{"compound": "reaction Ni(tmeda)Cl2* → Ni(CH3N(CH2)CH2CH2N(CH3)CH3)Cl2* + H* on Al/Ni-terminated NiAl(110) precovered with 21.9 Ni per nm²", "system": "1.64 nm² cell, tmeda: tetramethylethylenediamine", "method": "rev-vdW-DF2", "remark": "this method missed its lab check on clean surfaces' barriers; the program warned about an electronic state", "energy of the transition state relative to the gas-phase reactant [eV]": -1.86, "energy of the transition state less that on the clean surface, both relative to the gas [eV]": -1.59}
{"compound": "reaction Ru(CH2CHCH2)2(cod)* → Ru(CH2CHCH2)(CH2CCH2)(cod)* + H* on Ru(0001) precovered with 7.5 NH per nm²", "system": "1.59 nm² cell, cod: 1,5-cyclooctadiene", "method": "optB88-vdW//rev-vdW-DF2", "remark": "the same calculation in rev-vdW-DF2 missed its lab check on clean surfaces' barriers; the layer has a lower arrangement that the search missed; any barrier to entering the layer is left out", "energy of the transition state relative to the gas-phase reactant [eV]": -0.14}
{"compound": "conversion of surface-bound (CH3)2NNH2 to surface-bound CH3N(CH2)NH2 and one H adatom on Mo(110) with acac preadsorbed at an areal density of 2.3 nm⁻²", "system": "1.75 nm² cell, acac: acetylacetonate", "method": "RPBE//rev-vdW-DF2", "remark": "the layer has a lower arrangement that the search missed; any barrier to entering the layer is left out", "energy of the transition state relative to the gas-phase reactant [eV]": 1.22}
{"compound": "reaction CH3CH2I* → CH3CHI* + H* on Ir(111) precovered with 1.9 hfac per nm²", "system": "1.61 nm² cell, hfac: hexafluoroacetylacetonate", "method": "rev-vdW-DF2", "remark": "this method missed its lab check on clean surfaces' barriers; any barrier to entering the layer is left out", "energy of the transition state relative to the gas-phase reactant [eV]": -0.48}
{"compound": "reaction Rh(EtCp)(cod)* → Rh(cod)* + (EtCp)* on Rh(111) precovered with 1.3 (EtCp) per nm²", "system": "1.57 nm² cell, cod: 1,5-cyclooctadiene", "method": "optB88-vdW//rev-vdW-DF2", "remark": "the same calculation in rev-vdW-DF2 missed its lab check on clean surfaces' barriers; the path may rise further; any barrier to entering the layer is left out; only an estimate, as no saddle converged", "energy of the transition state relative to the gas-phase reactant [eV]": -0.49}
{"compound": "the reaction SiH2I2* → SiHI2* + H* on Co/Si-terminated CoSi(100) precovered with 5.1 I per nm²", "system": "1.17 nm² cell", "method": "RPBE//rev-vdW-DF2", "remark": "the layer rearranges into a higher form than its reference, and a lower one may exist; the search may have missed a lower arrangement of the layer; any barrier to entering the layer is left out", "energy of the transition state relative to the gas-phase reactant [eV]": 1.86}